crystal; symmetry; case; method; remark; work function [eV]
Ir1 Ru2 Sc3(10-10) slab; P-3m1, #164; 11.7 Å thick; r2SCAN+SOC; -; 3.73
RuCo4Al5; P4/mmm; (110) surface, 8.1 Å film; r2SCAN meta-GGA; -; 4.86
Ir1 Np1 Sn1(10-10) slab; P-62m, #189; 6.3 Å thick; optPBE-vdW; -; 3.44
Pd1 S2 V1(11-20) slab; P-6m2, #187; 7.7 Å thick; HSEsol; -; 4.81
Fe1 Nb8(010) slab; Fmmm, #69; 14.5 Å thick; r2SCAN meta-GGA; -; 3.91
C4 Ge1 Si3 Sn2(010) slab; Imm2, #44; 5.1 Å thick; DFT (PBEsol); -; 5.00
Mg2 Pd4 Sc3(0001) slab; P-3m1, #164; 8.7 Å thick; rev-vdW-DF2; -; 2.73
MgZrCo; Cmcm; (110) surface, 12.4 Å film; rVV10; -; 3.13
Ti1 W6(11-20) slab; R-3, #148; 5.9 Å thick; DFT (PBEsol); -; 4.56
Y3AuZn2; P-3m1; (10-10) surface, 13.0 Å film; vdW-DF3-opt2; -; 3.63
IrRh2In4; -; (10-11) film, about 8 Å thick (on the ordered crystal's own axes), with Ga for the outermost In; DFT (PBEsol); -; 4.35
Mo3 S10 Ta1 W1; Cm, #8; 2D sheet, 1 layer thick; rVV10; -; 5.90
Ag3 Al1(100) slab; C2/m, #12; 6.0 Å thick; HSE06 hybrid DFT; -; 4.23
Ag2 In1(100) slab; Pnma, #62; 11.9 Å thick; DFT (PBEsol); -; 4.36
Ag1 Se1 Y2(110) slab; Cmcm, #63; 7.8 Å thick; DFT (PBEsol); -; 2.96
Er1 Pt1(100) slab; Pnma, #62; 3.5 Å thick; PBEsol+SOC; -; 2.50
Li2 O6 Ru1 Sn1(100) slab; Pnn2, #34; 9.8 Å thick; optPBE-vdW; doubtful; 6.40
Au1 Cu2 Zn1(110) slab; Pmm2, #25; 10.8 Å thick; DFT (PBEsol); -; 4.94
Mn2ZrWO8; Cmmm; (100) surface, 9.7 Å film; optB88-vdW; not the ground state; 5.73
Al1 Pd2; -; (001)-oriented film, thickness t ≈ 15 Å; HSE06 hybrid DFT; -; 4.76
Al8 Mo2 W1(100) slab; C2/m, #12; 4.5 Å thick; r2SCAN+SOC; -; 4.06
C1 N1 Ta2(11-20) slab; P-6m2, #187; 8.9 Å thick; DFT-LDA; -; 4.22
Au1 Bi2 Sr1; -; (100)-oriented film, roughly 7 angstroms thick, using the ordered phase's crystallographic axes; BEEF-vdW; -; 3.62
Ge2 Sn1 Te6(010) slab; C2/c, #15; 12.3 Å thick; r2SCAN meta-GGA; -; 4.79
MoRuGe4; P21/m; (010) surface, 7.0 Å film; DFT (PBEsol); -; 4.62
Al4 Ni1 Zn1(110) slab; I4₁/amd, #141; 10.2 Å thick; DFT-LDA; -; 4.54
La1 Ni3 Zn2(110) slab; Cmcm, #63; 18.4 Å thick; HSE06 hybrid DFT; -; 3.20
Pd4 Te1(110) slab; P-42₁c, #114; 11.4 Å thick; DFT (PBEsol); -; 4.60
Mo6 Nb1 W3(010) slab; P2₁/m, #11; 8.9 Å thick; r2SCAN meta-GGA; -; 4.65
Mo1 Nb5(110) slab; P4/mmm, #123; 6.9 Å thick; HISS; -; 4.76
Sc4 Zr5(101) slab; I4/mmm, #139; 8.1 Å thick; r2SCAN+D3(BJ)+SOC; -; 3.26
Fe4 Ni1(0001) slab; R-3m, #166; 10.0 Å thick; DFT (PBEsol); doubtful; 5.20